DFT results

| compound | symmetry | system | method | remark | result |
|---|---|---|---|---|---|
| 3C-silicon carbide | F-43m | Cu incorporated on the Si sublattice (Cu_{Si}), 3C polytype, charge 0, spin 3/2, about Td symmetry | PBEsol on HSE06 geometries | - | net spin on all the C atoms 2.10 electrons; net spin on all the Cu atoms 0.63 electrons; net spin on all the Si atoms 0.26 electrons |
| cubic carbon (C) | Fd-3m | substitutional Co atom (Co_{C}), charge 0, spin 1/2, about C2v symmetry | DD-PBE0 on HSE06 geometries | - | net spin on all the C atoms 0.47 electrons; net spin on all the Co atoms 0.53 electrons |
| quartz (silica) | P3_221 | C-Zr pair (C_{Si}–Zr_{Si}), charge -1, spin 1/2, about C1 symmetry | r²SCAN on HSE06 geometries | a lower, rearranged state exists | net spin on all the C atoms 0.65 electrons; net spin on all the O atoms 0.31 electrons; net spin on all the Si atoms 0.01 electrons; net spin on all the Zr atoms 0.04 electrons |
| zinc-blende indium phosphide | F-43m | C-Cd pair (C_{P}–Cd_{In}), charge -1, spin 1/2, about C3v symmetry | DD-PBE0 on HSE06 geometries | - | net spin on all the C atoms 0.62 electrons; net spin on all the Cd atoms 0.06 electrons; net spin on all the In atoms 0.02 electrons; net spin on all the P atoms 0.30 electrons |